Computed values

compound; symmetry; system; functional; result
alpha-aluminum oxide; -; Cd(Al) center, charge state 0, total spin 1/2, approximate point group C1; DD-PBE0 on HSE06 geometries; "integrated spin density summed over all Al sites -0.02 electrons; integrated spin density summed over all Cd sites 0.14 electrons; integrated spin density summed over all O sites 0.88 electrons"
wurtzite AlN; P63mc; Cd on Al's site, charge +1, spin 1, about C1 symmetry; r2SCAN on HSE06 geometries; "integrated spin density summed over all Al sites 0.00 electrons; integrated spin density summed over all Cd sites 0.11 electrons; integrated spin density summed over all N sites 1.89 electrons"